Relaxed structures from a DFT study of Si2H6 adsorbed on Si-terminated C54-TiSi2(111) precovered with 15.4 F per nm²

They can include metastable forms and reference structures, such as a clean host or a free molecule. Learned potentials proposed many of the starting structures, and made any amorphous part.

A slab (F21H6Si50Ti24), relaxed in rev-vdW-DF2 with the first 30 atoms held:
101
Lattice="11.8869 0 0 -3.2621 11.4608 0 0 0 27.5" pbc="T T F"
Si 0.07 2.651 6
Si 6.014 2.651 6
Si 2.945 6.471 6
Si 8.889 6.471 6
Si -0.123 10.292 6
Si 5.82 10.292 6
Si 3.042 1.896 6.934
Si 8.986 1.896 6.934
Si -0.026 5.716 6.934
Si 5.917 5.716 6.934
Si 2.849 9.536 6.934
Si 8.792 9.536 6.934
Ti 5.072 0.384 7.256
Ti 11.016 0.384 7.256
Ti 2.004 4.204 7.256
Ti 7.947 4.204 7.256
Ti -1.065 8.024 7.256
Ti 4.879 8.024 7.256
Ti -0.968 3.448 8.19
Ti 4.975 3.448 8.19
Ti 1.907 7.269 8.19
Ti 7.85 7.269 8.19
Ti -1.162 11.089 8.19
Ti 4.782 11.089 8.19
Si 1.062 1.936 8.512
Si 7.005 1.936 8.512
Si 3.937 5.757 8.512
Si 9.88 5.757 8.512
Si 0.868 9.577 8.512
Si 6.812 9.577 8.512
Si 3.964 1.149 9.417
Si 9.973 1.205 9.426
Si 0.928 5.004 9.418
Si 6.871 5.007 9.411
Si -2.073 8.843 9.43
Si 3.795 8.863 9.416
Si 2.842 3.453 9.636
Si 5.718 7.274 9.627
Si 8.871 3.468 9.72
Si -0.129 7.268 9.68
Si 2.707 11.132 9.71
Si 8.662 11.07 9.669
Si 2.726 6.464 10.641
Si -0.049 2.629 10.718
Si 6.024 2.749 10.678
Si 8.947 6.541 10.651
Si 5.724 10.308 10.712
Si -0.232 10.282 10.778
Ti 7.786 8.829 10.9
Ti 1.983 1.118 11.028
Ti 7.969 1.221 11.008
Ti -1.037 4.975 11.033
Ti 4.872 5.067 11.039
Ti 1.865 8.814 11.074
Si 3.936 2.747 11.748
Ti 10.852 0.338 11.847
Si 6.923 6.602 11.755
Ti 7.793 4.242 11.934
Ti 4.742 7.885 11.889
Ti -1.129 8.006 11.873
Ti 4.896 0.346 11.951
Ti 1.803 4.076 11.955
Si 3.868 10.443 12.178
Si 9.891 2.675 12.275
Si 0.859 6.451 12.323
Si -2.297 10.253 12.288
F 4.473 6.13 12.788
Si 7.156 1.716 13.339
F 2.051 1.258 13.402
Si 10.083 5.612 13.383
F 1.941 8.891 13.433
F 0.706 3.22 13.586
Si 0.286 9.214 13.642
F 0.631 10.882 13.625
Si 0.414 1.523 13.669
F 6.877 3.344 13.688
F 9.806 7.261 13.673
F 5.582 1.264 13.783
F 8.501 5.193 13.774
F 9.904 2.857 13.938
F 5.508 8.442 13.942
F 6.623 10.763 13.887
F 2.758 4.607 14.035
F -2.188 10.332 13.963
Si 5.156 10.059 14.089
Si 2.001 6.025 14.398
F 7.877 1.244 14.7
F -1.084 5.248 14.758
F 3.156 7.038 14.828
H 5.9 5.683 14.962
F 0.267 1.37 15.247
F 0.151 8.946 15.213
F 4.79 10.162 15.622
F 1.238 5.727 15.75
H 7.481 7.207 15.97
Si 6.555 6.065 16.251
H 7.365 4.903 16.723
H 4.279 7.952 17.454
Si 4.92 6.657 17.825
H 3.872 5.594 17.87
H 5.534 6.788 19.178

A slab (F21H6Si50Ti24), relaxed in rev-vdW-DF2 with the first 30 atoms held:
101
Lattice="11.8869 0 0 -3.2621 11.4608 0 0 0 27.5" pbc="T T F"
Si 0.07 2.651 6
Si 6.014 2.651 6
Si 2.945 6.471 6
Si 8.889 6.471 6
Si -0.123 10.292 6
Si 5.82 10.292 6
Si 3.042 1.896 6.934
Si 8.986 1.896 6.934
Si -0.026 5.716 6.934
Si 5.917 5.716 6.934
Si 2.849 9.536 6.934
Si 8.792 9.536 6.934
Ti 5.072 0.384 7.256
Ti 11.016 0.384 7.256
Ti 2.004 4.204 7.256
Ti 7.947 4.204 7.256
Ti -1.065 8.024 7.256
Ti 4.879 8.024 7.256
Ti -0.968 3.448 8.19
Ti 4.975 3.448 8.19
Ti 1.907 7.269 8.19
Ti 7.85 7.269 8.19
Ti -1.162 11.089 8.19
Ti 4.782 11.089 8.19
Si 1.062 1.936 8.512
Si 7.005 1.936 8.512
Si 3.937 5.757 8.512
Si 9.88 5.757 8.512
Si 0.868 9.577 8.512
Si 6.812 9.577 8.512
Si 3.943 1.022 9.376
Si 9.98 1.215 9.425
Si 6.889 5.039 9.418
Si 0.883 5.056 9.39
Si -2.11 8.825 9.433
Si 3.814 8.846 9.441
Si 2.794 3.598 9.548
Si 8.886 3.482 9.734
Si -0.139 7.292 9.683
Si 5.742 7.262 9.669
Si 8.63 11.049 9.66
Si 2.739 11.116 9.72
Si -0.018 2.679 10.731
Si 6.139 2.787 10.659
Si 2.809 6.532 10.658
Si 8.848 6.494 10.714
Si 5.734 10.302 10.735
Si -0.236 10.245 10.754
Ti 7.754 8.782 10.923
Ti 1.91 1.042 10.993
Ti 8.005 1.212 11.035
Ti -1.047 4.993 11.036
Ti 4.817 4.959 10.966
Ti 1.849 8.825 11.065
Si 3.946 2.502 11.282
Ti 10.884 0.381 11.86
Ti 1.997 4.15 11.88
Si 6.752 6.546 11.887
Ti -1.139 7.985 11.888
Ti 4.911 0.271 11.96
Ti 7.827 4.242 11.966
Ti 4.716 7.958 11.972
Si 0.906 6.447 12.245
Si 3.881 10.452 12.209
Si 9.938 2.72 12.308
Si -2.31 10.208 12.272
F 3.798 4.586 12.776
F 2.146 1.262 13.291
Si 7.125 1.767 13.334
Si 10.193 5.591 13.426
Si 0.539 1.635 13.627
F 0.967 3.307 13.564
F 1.863 8.948 13.558
F 0.587 10.94 13.593
F 5.537 1.328 13.729
F 6.859 3.394 13.695
F -2.016 7.233 13.716
Si 0.209 9.276 13.666
F 8.634 5.136 13.847
F 3.677 7.048 13.783
F -2.325 10.416 13.937
F 6.675 10.991 13.856
F 10.02 2.86 13.978
F 5.757 8.619 13.951
Si 5.258 10.187 14.094
Si 2.235 6.343 14.26
F 7.822 1.303 14.711
F -0.858 5.291 14.762
H 5.941 5.76 14.84
F 2.634 4.979 14.975
F 0.441 1.478 15.209
F -0.097 9.162 15.224
F 1.758 7.223 15.492
F 4.925 10.279 15.637
H 7.555 7.203 15.911
Si 6.566 6.108 16.157
H 7.295 4.904 16.655
H 4.132 7.929 17.073
Si 4.902 6.793 17.659
H 3.965 5.662 17.923
H 5.518 7.234 18.944

A slab (F21H6Si50Ti24), relaxed in rev-vdW-DF2 with the first 30 atoms held:
101
Lattice="11.8869 0 0 -3.2621 11.4608 0 0 0 27.5" pbc="T T F"
Si 0.07 2.651 6
Si 6.014 2.651 6
Si 2.945 6.471 6
Si 8.889 6.471 6
Si -0.123 10.292 6
Si 5.82 10.292 6
Si 3.042 1.896 6.934
Si 8.986 1.896 6.934
Si -0.026 5.716 6.934
Si 5.917 5.716 6.934
Si 2.849 9.536 6.934
Si 8.792 9.536 6.934
Ti 5.072 0.384 7.256
Ti 11.016 0.384 7.256
Ti 2.004 4.204 7.256
Ti 7.947 4.204 7.256
Ti -1.065 8.024 7.256
Ti 4.879 8.024 7.256
Ti -0.968 3.448 8.19
Ti 4.975 3.448 8.19
Ti 1.907 7.269 8.19
Ti 7.85 7.269 8.19
Ti -1.162 11.089 8.19
Ti 4.782 11.089 8.19
Si 1.062 1.936 8.512
Si 7.005 1.936 8.512
Si 3.937 5.757 8.512
Si 9.88 5.757 8.512
Si 0.868 9.577 8.512
Si 6.812 9.577 8.512
Si 3.97 1.165 9.434
Si 9.969 1.21 9.405
Si 0.947 5.03 9.399
Si 6.883 4.99 9.438
Si -2.087 8.823 9.439
Si 3.806 8.857 9.416
Si 2.89 3.465 9.669
Si 8.86 3.452 9.695
Si -0.148 7.25 9.672
Si 5.733 7.272 9.665
Si 2.683 11.12 9.691
Si 8.654 11.08 9.685
Si 0.022 2.651 10.636
Si 2.876 6.51 10.663
Si 8.821 6.477 10.711
Si 5.751 10.329 10.689
Si 5.907 2.678 10.751
Si -0.264 10.258 10.768
Ti -1.069 4.951 10.944
Ti 7.764 8.802 10.899
Ti 7.955 1.224 10.96
Ti 4.905 4.999 11.048
Ti 1.85 8.821 11.037
Ti 1.996 1.1 11.075
Ti 10.848 0.391 11.869
Ti 7.819 4.138 11.945
Ti 1.813 4.214 11.87
Ti -1.175 7.955 11.899
Ti 4.713 8.006 11.934
Ti 4.875 0.277 11.981
Si 9.968 2.714 12.043
Si 0.843 6.485 12.048
Si 3.895 2.736 12.104
Si 6.868 6.609 12.062
Si 3.898 10.502 12.136
Si -2.336 10.227 12.292
Si 7.257 1.698 13.328
F 4.904 5.093 13.388
Si 10.261 5.433 13.374
F 1.986 1.171 13.453
F 1.885 8.847 13.458
Si 0.403 1.683 13.601
F 0.918 3.315 13.565
Si 3.275 5.462 13.583
F 3.693 7.124 13.553
F 0.599 10.859 13.616
F 4.043 2.733 13.748
F 6.834 3.292 13.669
F 7.145 6.698 13.672
F -1.977 7.059 13.709
Si 0.254 9.175 13.667
F 6.7 10.974 13.797
F 5.836 0.989 13.869
F 8.782 4.817 13.852
F 5.669 8.675 13.921
F -2.311 10.288 13.959
Si 5.237 10.251 14.049
F 8.181 1.431 14.627
F -0.754 5.098 14.674
F 0.096 1.546 15.159
F 3.036 5.283 15.15
F 0.076 8.968 15.238
F 4.903 10.399 15.586
H 3.078 8.177 16.103
H 5.855 5.756 16.158
H 6.743 7.97 16.591
Si 5.838 6.902 17.115
Si 3.66 7.73 17.406
H 2.774 6.675 17.978
H 3.682 8.902 18.33
H 6.373 6.435 18.428

A slab (F21H6Si50Ti24), relaxed in rev-vdW-DF2 with the first 30 atoms held:
101
Lattice="11.8869 0 0 -3.2621 11.4608 0 0 0 27.5" pbc="T T F"
Si 0.07 2.651 6
Si 6.014 2.651 6
Si 2.945 6.471 6
Si 8.889 6.471 6
Si -0.123 10.292 6
Si 5.82 10.292 6
Si 3.042 1.896 6.934
Si 8.986 1.896 6.934
Si -0.026 5.716 6.934
Si 5.917 5.716 6.934
Si 2.849 9.536 6.934
Si 8.792 9.536 6.934
Ti 5.072 0.384 7.256
Ti 11.016 0.384 7.256
Ti 2.004 4.204 7.256
Ti 7.947 4.204 7.256
Ti -1.065 8.024 7.256
Ti 4.879 8.024 7.256
Ti -0.968 3.448 8.19
Ti 4.975 3.448 8.19
Ti 1.907 7.269 8.19
Ti 7.85 7.269 8.19
Ti -1.162 11.089 8.19
Ti 4.782 11.089 8.19
Si 1.062 1.936 8.512
Si 7.005 1.936 8.512
Si 3.937 5.757 8.512
Si 9.88 5.757 8.512
Si 0.868 9.577 8.512
Si 6.812 9.577 8.512
Si 3.965 1.009 9.389
Si 9.976 1.217 9.417
Si 6.891 5.04 9.428
Si 0.884 5.055 9.39
Si -2.121 8.82 9.438
Si 3.811 8.849 9.444
Si 2.797 3.594 9.559
Si 8.877 3.481 9.736
Si -0.139 7.292 9.684
Si 5.755 7.261 9.682
Si 2.761 11.1 9.744
Si 8.626 11.056 9.668
Si 5.754 10.32 10.649
Si -0.008 2.69 10.729
Si 6.146 2.773 10.672
Si 2.819 6.537 10.662
Si 8.809 6.486 10.74
Si -0.233 10.253 10.745
Ti 1.917 1.053 10.99
Ti 8.017 1.194 11.033
Ti 4.816 4.939 10.986
Ti -1.052 5.002 11.032
Ti 7.734 8.777 10.951
Ti 1.825 8.815 11.054
Si 3.957 2.488 11.295
Ti 10.863 0.359 11.901
Ti 2.002 4.147 11.896
Ti -1.145 7.98 11.885
Ti 4.75 8.062 11.929
Ti 4.925 0.258 11.97
Ti 7.811 4.224 11.991
Si 6.707 6.553 11.968
Si 3.875 10.421 12.09
Si 0.922 6.458 12.249
Si -2.274 10.221 12.242
Si 9.953 2.738 12.286
F 3.797 4.594 12.784
F 2.142 1.295 13.276
Si 7.21 1.648 13.394
Si 10.196 5.592 13.429
F 1.849 8.975 13.511
Si 0.538 1.65 13.646
F 0.958 3.327 13.571
F 6.737 10.9 13.624
F 0.561 10.953 13.59
F 5.592 1.272 13.738
F 6.969 3.296 13.736
F -1.997 7.235 13.716
Si 0.198 9.287 13.657
F 8.635 5.146 13.845
F 3.714 7.096 13.791
Si 6.05 9.344 13.86
F -2.284 10.49 13.895
F 10.019 2.85 13.958
Si 2.275 6.399 14.26
F 7.378 8.626 14.434
F 7.878 1.154 14.754
F -0.855 5.28 14.76
H 6.058 5.94 14.78
F 2.649 5.029 14.978
F 0.466 1.498 15.227
F -0.105 9.162 15.213
F 5.175 9.602 15.179
F 1.769 7.28 15.477
H 5.254 4.164 16.201
Si 6.092 5.401 16.184
H 7.505 5.034 16.494
H 3.935 7.48 17.263
Si 5.29 7.017 17.682
H 6.221 8.181 17.716
H 5.2 6.417 19.045

A slab (F21Si48Ti24), relaxed in rev-vdW-DF2 with the first 30 atoms held:
93
Lattice="11.8869 0 0 -3.2621 11.4608 0 0 0 27.5" pbc="T T F"
Si 0.07 2.651 6
Si 6.014 2.651 6
Si 2.945 6.471 6
Si 8.889 6.471 6
Si -0.123 10.292 6
Si 5.82 10.292 6
Si 3.042 1.896 6.934
Si 8.986 1.896 6.934
Si -0.026 5.716 6.934
Si 5.917 5.716 6.934
Si 2.849 9.536 6.934
Si 8.792 9.536 6.934
Ti 5.072 0.384 7.256
Ti 11.016 0.384 7.256
Ti 2.004 4.204 7.256
Ti 7.947 4.204 7.256
Ti -1.065 8.024 7.256
Ti 4.879 8.024 7.256
Ti -0.968 3.448 8.19
Ti 4.975 3.448 8.19
Ti 1.907 7.269 8.19
Ti 7.85 7.269 8.19
Ti -1.162 11.089 8.19
Ti 4.782 11.089 8.19
Si 1.062 1.936 8.512
Si 7.005 1.936 8.512
Si 3.937 5.757 8.512
Si 9.88 5.757 8.512
Si 0.868 9.577 8.512
Si 6.812 9.577 8.512
Si 3.963 1.148 9.417
Si 9.971 1.205 9.426
Si 0.928 5.007 9.419
Si 6.869 4.999 9.407
Si -2.071 8.846 9.428
Si 3.791 8.867 9.415
Si 2.84 3.453 9.634
Si 5.705 7.279 9.614
Si 8.873 3.469 9.723
Si -0.126 7.271 9.682
Si 2.709 11.135 9.712
Si 8.661 11.071 9.668
Si 2.728 6.464 10.649
Si 8.966 6.551 10.645
Si -0.05 2.63 10.717
Si 6.027 2.748 10.681
Si 5.724 10.307 10.712
Si -0.23 10.285 10.778
Ti 7.789 8.831 10.897
Ti 1.981 1.119 11.028
Ti 7.97 1.218 11.012
Ti -1.036 4.976 11.039
Ti 4.868 5.062 11.033
Ti 1.865 8.815 11.077
Si 3.935 2.744 11.743
Si 6.923 6.591 11.698
Ti 10.851 0.34 11.846
Ti 7.794 4.24 11.938
Ti 4.746 7.878 11.889
Ti -1.126 8.012 11.872
Ti 4.901 0.345 11.951
Ti 1.804 4.079 11.953
Si 3.872 10.432 12.182
Si 9.889 2.672 12.277
Si 0.858 6.455 12.325
Si -2.296 10.258 12.287
F 4.517 6.122 12.802
Si 7.157 1.716 13.343
F 2.048 1.265 13.401
Si 10.061 5.623 13.385
F 1.937 8.894 13.441
F 0.7 3.225 13.585
Si 0.284 9.22 13.644
F 0.629 10.887 13.625
Si 0.411 1.529 13.668
F 6.879 3.346 13.692
F 9.798 7.275 13.67
F 5.581 1.268 13.783
F 8.471 5.224 13.773
F 9.891 2.868 13.938
F 5.546 8.43 13.935
F 6.627 10.763 13.885
F 2.759 4.608 14.021
F -2.192 10.339 13.961
Si 5.169 10.04 14.085
Si 2.004 6.026 14.394
F 7.874 1.239 14.703
F -1.108 5.258 14.761
F 3.162 7.032 14.827
F 0.262 1.375 15.246
F 0.141 8.954 15.214
F 4.795 10.14 15.616
F 1.234 5.718 15.74
